r²SCAN with a full core hole run on amorphous InGaZnO4 with a low mass density of 5.53 g cm⁻³, O atom (neighbours Zn at 1.96 Å (which has 4 O), Zn at 2.09 Å (4 O), In at 2.11 Å (5 O), In at 2.30 Å (5 O)), defect-free, quenched sample 7, 1 eV broadening, energy scale calibrated to ZnO's measured peak (remark: such values missed their lab check; a learned potential made the glass) finished: O K-edge absorption threshold (taken at a cross-section of 0.25 Mb) = 531.73 eV, O K-edge absorption centroid position in the 528–548 eV window = 538.07 eV, location of the 1st of 2 maxima in the O K-edge absorption cross-section = 534.2 eV, O K-edge NEXAFS peak energy (2nd peak out of 2) = 537.5 eV